| formula | space group | method | calculated direct band gap [eV] |
|---|---|---|---|
| monoclinic GeTiO₄ | No. 13 | GLLB-SC | 4.640 |